Simulation summary

interstitial C at the coincidence heterointerface joining Al-terminated θ-phase CuAl2(001) to Ta-terminated WC-structured TaN(0001), most stable site, one solute atom per 1.08 nm², matched at 3:15 surface cells, rotated by 15°, TaN strained by 0.1% and -3.7% by r²SCAN (remark: an idealized interface, with no sites tried inside the TaN) => shortest C-Al distance from the solute 1.99 Å, Bader charge of the C solute -3.13 e, Voronoi volume of the C solute 10.7 Å³